With HSE06 on r2SCAN geometries, we obtain for an O atom (bonded to 3 In and 1 Ga; 3.02 Å from the defect) at interstitial H (charge -1; as a hydroxyl; nearest metals Ga at 2.4 Å, In at 2.5 Å, In at 2.7 Å, In at 2.9 Å and In at 3.0 Å) in amorphous ternary oxide containing indium and gallium in a mole ratio of 2 to 1 (remark: such values missed their lab check; a learned potential made the glass; the structure isn't a minimum in HSE06; it may ionize in a larger cell; metals trap two of the electrons, and in HSE06 such forms are almost never as stable as charge +1) a ¹⁷O NMR quadrupolar coupling parameter C_Q of 3.20 MHz.
Calculations on an O atom (bonded to 4 Zn; to 3 Zn without the defect; 3.58 Å from the defect) at interstitial H (charge +1; as a hydroxyl; nearest metals Ga at 2.4 Å, Zn at 2.5 Å, Zn at 2.6 Å, Ga at 2.7 Å and Ga at 3.0 Å) in amorphous ternary oxide containing gallium and zinc in a mole ratio of 2 to 1 with r²SCAN (remark: such values missed their lab check; a learned potential made the glass; includes a lasting rearrangement of the glass) yield a ¹⁷O NMR quadrupolar coupling parameter C_Q of 2.45 MHz and an electric-field-gradient (EFG) asymmetry η of 0.87.
With r2SCAN with semicore states, we obtain for an O atom (bonded to 2 In and 2 Ga at 1.92 to 2.37 Å) in a-InGaZnO4 (cooling rate 3 K/ps) (non-defective cell, melt-quench realization 6) (remark: such values missed their lab check; a learned potential made the glass) a ¹⁷O NMR quadrupolar coupling parameter C_Q of -2.16 MHz.
Calculations on an O atom (bonded to 2 In and 1 Zn; 3.20 Å from the defect) at interstitial H (charge +1; as a hydroxyl; nearest metals In at 2.7 Å, Zn at 2.7 Å, Zn at 2.8 Å, In at 2.8 Å and In at 2.9 Å) in In-Ga-Zn oxide (amorphous, 4:1:1 metal atomic ratio) with r²SCAN (remark: such values missed their lab check; a learned potential made the glass) yield a ¹⁷O NMR quadrupolar coupling parameter C_Q of 4.34 MHz and an electric-field-gradient (EFG) asymmetry η of 0.08.
Calculations on an O atom (bonded to 2 In and 2 Zn; 2.68 Å from the defect) at interstitial H (charge -1; as a hydroxyl; nearest metals Ga at 2.4 Å, In at 2.4 Å, Ga at 2.5 Å, Zn at 2.6 Å and Ga at 2.7 Å) in In-Ga-Zn oxide (amorphous, 1:4:1 metal atomic ratio) with LAK on r2SCAN geometries (remark: such values missed their lab check; a learned potential made the glass; metals trap two of the electrons, and in HSE06 such forms are almost never as stable as charge +1) yield a ¹⁷O NMR quadrupolar coupling parameter C_Q of 1.91 MHz.
With r2SCAN with semicore states, we obtain for an O atom (bonded to 2 In and 1 Ga at 1.91 to 2.05 Å) in amorphous ternary oxide containing indium and gallium in a mole ratio of 1 to 2 (non-defective cell, melt-quench realization 3) (remark: such values missed their lab check; a learned potential made the glass) a ¹⁷O NMR quadrupolar coupling parameter C_Q of 5.21 MHz.
With HSE06 on r2SCAN geometries, we obtain for an O atom (bonded to 2 In and 1 Zn; 3.96 Å from the defect) at an O vacancy (charge 0; the missing O was bonded to 2 In and 2 Zn; nearest metals In at 1.8 Å, In at 1.9 Å, Zn at 2.0 Å, Zn at 2.6 Å and Ga at 3.7 Å) in amorphous In-Ga-Zn oxide (In:Ga:Zn = 5:1:6) (remark: such values missed their lab check; a learned potential made the glass) a ¹⁷O NMR quadrupolar coupling parameter C_Q of 5.10 MHz.
With LAK on r2SCAN geometries, we obtain for an O atom (bonded to 2 In and 2 Zn at 1.93 to 2.24 Å) in amorphous ternary oxide containing indium and zinc in a mole ratio of 2 to 1 (non-defective cell, melt-quench realization 6) (remark: such values missed their lab check; a learned potential made the glass) a ¹⁷O NMR quadrupolar coupling parameter C_Q of 3.65 MHz.
With HSE06 on r2SCAN geometries, we obtain for an O atom (bonded to 2 Ga and 1 Zn; 3.23 Å from the defect) (the higher in coupling of 2 such) at an O vacancy with one H 2.4 Å away (charge -1; as H on metal; the missing O was bonded to 1 Ga and 2 Zn; the metals nearest to the vacant site are Ga at 1.4 Å, Zn at 1.6 Å, Zn at 1.7 Å, Ga at 3.3 Å and Ga at 3.4 Å) in amorphous ternary oxide containing gallium and zinc in a mole ratio of 1 to 1 (remark: such values missed their lab check; a learned potential made the glass; metals trap two of the electrons; the sign means little, as η is near 1) a ¹⁷O NMR quadrupolar coupling parameter C_Q of 5.79 MHz.
With HSE06 on r2SCAN geometries, we obtain for an O atom (bonded to 3 Ga; 1.57 Å from the defect) at interstitial H (charge +1; as a hydroxyl; nearest metals Ga at 2.5 Å, Ga at 2.6 Å, Ga at 2.6 Å, Ga at 2.7 Å and Ga at 3.3 Å) in amorphous ternary oxide containing gallium and zinc in a mole ratio of 5 to 1 (remark: such values missed their lab check; a learned potential made the glass; includes a lasting rearrangement of the glass) a ¹⁷O NMR quadrupolar coupling parameter C_Q of -3.16 MHz.
Calculations on an O atom (bonded to 2 In and 2 Zn; 3.11 Å from the defect) at an O vacancy with one H 2.6 Å away (charge -1; as H on metal; the missing O was bonded to 2 In and 2 Zn; the metals nearest to the vacant site are Zn at 1.6 Å, In at 1.9 Å, In at 2.1 Å, Zn at 2.5 Å and Zn at 3.5 Å) in In-Ga-Zn oxide (amorphous, 2:1:1 metal atomic ratio) with r²SCAN (remark: such values missed their lab check; a learned potential made the glass; metals trap two of the electrons, and in HSE06 such forms are almost never as stable as charge +1) yield a ¹⁷O NMR quadrupolar coupling parameter C_Q of -3.41 MHz and an electric-field-gradient (EFG) asymmetry η of 0.48.
With LAK on r2SCAN geometries, we obtain for an O atom (bonded to 3 Ga and 1 Zn at 1.86 to 2.29 Å) in In-Ga-Zn oxide (amorphous, 1:3:6 metal atomic ratio) (non-defective cell, melt-quench realization 5) (remark: such values missed their lab check; a learned potential made the glass) a ¹⁷O NMR quadrupolar coupling parameter C_Q of 2.62 MHz.
Calculations on an O atom (bonded to 2 In and 1 Ga; 3.96 Å from the defect) at interstitial H (charge +1; as a hydroxyl; nearest metals Zn at 2.3 Å, Zn at 2.5 Å, Zn at 2.8 Å, Ga at 3.1 Å and Zn at 3.1 Å) in In-Ga-Zn oxide (amorphous, 3:1:2 metal atomic ratio) with HSE06 on r2SCAN geometries (remark: such values missed their lab check; a learned potential made the glass) yield a ¹⁷O NMR quadrupolar coupling parameter C_Q of 5.02 MHz.
With HSE06 on r2SCAN geometries, we obtain for an O atom (bonded to 3 In; 2.11 Å from the defect) at interstitial H (charge +1; as a hydroxyl; nearest metals In at 2.5 Å, In at 2.6 Å, In at 2.7 Å, In at 2.8 Å and In at 3.2 Å) in amorphous ternary oxide containing indium and zinc in a mole ratio of 5 to 1 (remark: such values missed their lab check; a learned potential made the glass; the sign means little, as η is near 1) a ¹⁷O NMR quadrupolar coupling parameter C_Q of 2.74 MHz.
With HSE06 on r2SCAN geometries, we obtain for an O atom (bonded to 1 In, 2 Ga and 1 Zn; 2.77 Å from the defect) at interstitial H (charge -1; as H on metal; nearest metals Zn at 1.6 Å, In at 2.0 Å, In at 2.7 Å, Ga at 3.1 Å and In at 3.4 Å) in amorphous In-Ga-Zn oxide (In:Ga:Zn = 3:1:1) (remark: such values missed their lab check; a learned potential made the glass; usually not the lowest form at this charge) a ¹⁷O NMR quadrupolar coupling parameter C_Q of 3.03 MHz.
With r²SCAN, we obtain for an O atom (bonded to 3 In and 1 Ga; 2.48 Å from the defect) at interstitial H (charge -1; as H on metal; nearest metals Ga at 1.7 Å, In at 2.2 Å, Ga at 2.8 Å, Zn at 2.9 Å and In at 3.0 Å) in In-Ga-Zn oxide (amorphous, 2:3:1 metal atomic ratio) (remark: such values missed their lab check; a learned potential made the glass; usually not the lowest form at this charge; includes a lasting rearrangement of the glass; the sign means little, as η is near 1) a ¹⁷O NMR quadrupolar coupling parameter C_Q of -2.19 MHz and an electric-field-gradient (EFG) asymmetry η of 0.90.
With HSE06 on r2SCAN geometries, we obtain for an O atom (bonded to 1 In and 2 Ga; 3.00 Å from the defect) at an O vacancy holding two H (charge 0; as two H on metals; the missing O was bonded to 1 Ga and 3 Zn; nearest metals Zn at 1.9 Å, Zn at 2.0 Å, Zn at 2.5 Å, Ga at 3.2 Å and Zn at 3.3 Å) in In-Ga-Zn oxide (amorphous, 2:1:3 metal atomic ratio) (remark: such values missed their lab check; a learned potential made the glass) a ¹⁷O NMR quadrupolar coupling parameter C_Q of 5.50 MHz.
Calculations on an O atom (bonded to 4 Zn; 3.39 Å from the defect) at an O vacancy holding one H (charge +1; as H on metal; the missing O was bonded to 1 Ga and 2 Zn; nearest metals Ga at 1.7 Å, Zn at 1.9 Å, Zn at 2.1 Å, Ga at 3.2 Å and Zn at 3.2 Å) in amorphous ternary oxide containing gallium and zinc in a mole ratio of 1 to 5 with LAK on r2SCAN geometries (remark: such values missed their lab check; a learned potential made the glass; the sign means little, as η is near 1) yield a ¹⁷O NMR quadrupolar coupling parameter C_Q of 2.49 MHz.
Calculations on an O atom (bonded to 4 Zn at 1.95 to 2.05 Å) in amorphous ternary oxide containing indium and zinc in a mole ratio of 1 to 5 (non-defective cell, melt-quench realization 5) with LAK on r2SCAN geometries (remark: such values missed their lab check; a learned potential made the glass) yield a ¹⁷O NMR quadrupolar coupling parameter C_Q of -1.91 MHz.
With r²SCAN, we obtain for an O atom (bonded to 1 In, 1 Ga and 1 Zn; 3.35 Å from the defect) at an O vacancy with one H 2.1 Å away (charge -1; as H on metal; the missing O was bonded to 1 Ga and 3 Zn; the metals nearest to the vacant site are Ga at 1.5 Å, Zn at 1.7 Å, Zn at 1.8 Å, Zn at 2.0 Å and Zn at 3.3 Å) in amorphous In-Ga-Zn oxide (In:Ga:Zn = 1:1:2) (remark: such values missed their lab check; a learned potential made the glass; it may ionize in a larger cell; metals trap two of the electrons, and in HSE06 such forms are almost never as stable as charge +1) a ¹⁷O NMR quadrupolar coupling parameter C_Q of 5.57 MHz and an electric-field-gradient (EFG) asymmetry η of 0.48.
With LAK on r2SCAN geometries, we obtain for an O atom (bonded to 2 Ga and 1 Zn; 3.57 Å from the defect) at interstitial H (charge -1; as H on metal; nearest metals Zn at 1.6 Å, Ga at 2.9 Å, Zn at 3.0 Å, Zn at 3.2 Å and Ga at 3.4 Å) in amorphous ternary oxide containing gallium and zinc in a mole ratio of 1 to 2 (remark: such values missed their lab check; a learned potential made the glass; usually not the lowest form at this charge) a ¹⁷O NMR quadrupolar coupling parameter C_Q of 5.41 MHz.
Calculations on an O atom (bonded to 2 In, 1 Ga and 1 Zn; 2.73 Å from the defect) at interstitial H (charge -1; as H on metal; nearest metals Zn at 1.8 Å, In at 1.9 Å, Ga at 2.6 Å, Ga at 3.0 Å and In at 3.0 Å) in amorphous In-Ga-Zn oxide (In:Ga:Zn = 3:2:1) with HSE06 on r2SCAN geometries (remark: such values missed their lab check; a learned potential made the glass; usually not the lowest form at this charge) yield a ¹⁷O NMR quadrupolar coupling parameter C_Q of 2.88 MHz.
Calculations on an O atom (bonded to 1 In and 2 Ga; 2.84 Å from the defect) at an O vacancy holding two H (charge 0; as two H on metals; the missing O was bonded to 1 In, 1 Ga and 1 Zn; nearest metals Zn at 1.8 Å, Ga at 2.1 Å, In at 2.6 Å, Ga at 3.1 Å and Ga at 3.2 Å) in amorphous In-Ga-Zn oxide (In:Ga:Zn = 1:2:1) with HSE06 on r2SCAN geometries (remark: such values missed their lab check; a learned potential made the glass) yield a ¹⁷O NMR quadrupolar coupling parameter C_Q of 5.84 MHz.
Calculations on an O atom (bonded to 2 In and 2 Zn; 2.80 Å from the defect) at an O vacancy (charge +2; the missing O was bonded to 2 In and 2 Zn; nearest metals In at 2.1 Å, Zn at 2.4 Å, In at 2.5 Å, Zn at 2.7 Å and Zn at 2.9 Å) in In-Ga-Zn oxide (amorphous, 5:1:3 metal atomic ratio) with r²SCAN (remark: such values missed their lab check; a learned potential made the glass; includes a lasting rearrangement of the glass) yield a ¹⁷O NMR quadrupolar coupling parameter C_Q of 2.31 MHz and an electric-field-gradient (EFG) asymmetry η of 0.83.
Calculations on an O atom (bonded to 1 In and 3 Zn; 3.98 Å from the defect) at interstitial H (charge -1; as H on metal; nearest metals Zn at 1.7 Å, Zn at 1.8 Å, In at 2.9 Å, Zn at 3.0 Å and Zn at 3.2 Å) in amorphous ternary oxide containing indium and zinc in a mole ratio of 1 to 2 with LAK on r2SCAN geometries (remark: such values missed their lab check; a learned potential made the glass; usually not the lowest form at this charge; the sign means little, as η is near 1) yield a ¹⁷O NMR quadrupolar coupling parameter C_Q of 1.24 MHz.
With r²SCAN, we obtain for an O atom (bonded to 1 In and 3 Zn; 2.75 Å from the defect) at an O vacancy (charge +2; the missing O was bonded to 2 In and 2 Zn; nearest metals Zn at 2.1 Å, Zn at 2.5 Å, In at 2.5 Å, Zn at 2.9 Å and In at 2.9 Å) in amorphous In-Zn oxide (In:Zn = 1:3) (remark: such values missed their lab check; a learned potential made the glass; includes a lasting rearrangement of the glass) a ¹⁷O NMR quadrupolar coupling parameter C_Q of -2.31 MHz and an electric-field-gradient (EFG) asymmetry η of 0.78.
With LAK on r2SCAN geometries, we obtain for an O atom (bonded to 3 Ga; 2.38 Å from the defect) at an O vacancy holding two H (charge 0; as two H on metals; the missing O was bonded to 3 Ga; nearest metals Ga at 1.9 Å, Ga at 1.9 Å, Ga at 2.1 Å, Ga at 3.1 Å and Ga at 3.6 Å) in amorphous In-Ga oxide (In:Ga = 1:5) (remark: such values missed their lab check; a learned potential made the glass) a ¹⁷O NMR quadrupolar coupling parameter C_Q of 5.75 MHz.
Calculations on an O atom (bonded to 2 Ga and 1 Zn at 1.83 to 1.92 Å) (the lower in coupling of 2 such) in In-Ga-Zn oxide (amorphous, 1:3:2 metal atomic ratio) (non-defective cell, melt-quench realization 8) with LAK on r2SCAN geometries (remark: such values missed their lab check; a learned potential made the glass) yield a ¹⁷O NMR quadrupolar coupling parameter C_Q of 5.06 MHz.
Calculations on an O atom (bonded to 2 In and 2 Zn; 3.90 Å from the defect) at interstitial H (charge -1; as a hydroxyl; nearest metals In at 2.6 Å, Zn at 2.6 Å, In at 2.6 Å, In at 2.9 Å and Zn at 2.9 Å) in amorphous In-Zn oxide (In:Zn = 1:1) with r²SCAN (remark: such values missed their lab check; a learned potential made the glass; metals trap two of the electrons, and in HSE06 such forms are almost never as stable as charge +1; includes a lasting rearrangement of the glass; the sign means little, as η is near 1) yield a ¹⁷O NMR quadrupolar coupling parameter C_Q of -3.24 MHz and an electric-field-gradient (EFG) asymmetry η of 0.90.
With LAK on r2SCAN geometries, we obtain for an O atom (bonded to 2 In and 1 Ga; 3.99 Å from the defect) at an O vacancy with one H 2.2 Å away (charge -1; as H on metal; the missing O was bonded to 2 In and 1 Zn; the metals nearest to the vacant site are Zn at 1.7 Å, In at 2.0 Å, In at 2.4 Å, Zn at 2.9 Å and Ga at 3.5 Å) in In-Ga-Zn oxide (amorphous, 2:1:2 metal atomic ratio) (remark: such values missed their lab check; a learned potential made the glass; metals trap two of the electrons, and in HSE06 such forms are almost never as stable as charge +1) a ¹⁷O NMR quadrupolar coupling parameter C_Q of 4.28 MHz.
Calculations on an O atom (bonded to 3 In; 3.38 Å from the defect) at an O vacancy (charge 0; the missing O was bonded to 2 In and 1 Ga; nearest metals Ga at 1.6 Å, In at 2.0 Å, In at 2.3 Å, In at 3.6 Å and In at 3.7 Å) in amorphous In-Ga oxide (In:Ga = 1:1) with r²SCAN (remark: such values missed their lab check; a learned potential made the glass) yield a ¹⁷O NMR quadrupolar coupling parameter C_Q of 5.79 MHz and an electric-field-gradient (EFG) asymmetry η of 0.41.
With LAK on r2SCAN geometries, we obtain for an O atom (bonded to 2 In and 1 Ga at 1.84 to 2.24 Å) in In-Ga-Zn oxide (amorphous, 10:1:1 metal atomic ratio) (non-defective cell, melt-quench realization 7) (remark: such values missed their lab check; a learned potential made the glass) a ¹⁷O NMR quadrupolar coupling parameter C_Q of 4.72 MHz.